DFT results

Q: What does TASK give for interstitial O atom in the vicinity of the a-HfO2/a-InGaZnO4 interface (0.5 Å into the amorphous HfO2 from interface 1, bonded to 1 Hf + 1 O + 1 Zn at charge 0, bonded to 1 Hf + 1 In + 1 Zn at charge -2) (remark: one site in one model; includes a wider rearrangement of the stack; not converged with the cell's size; its depth differs with its charge; the same calculation in HSE06 missed its lab check)?
A: The disproportionation energy U_eff for 2 D^q → D^(q+1) + D^(q−1), q = -1 is -0.62 eV.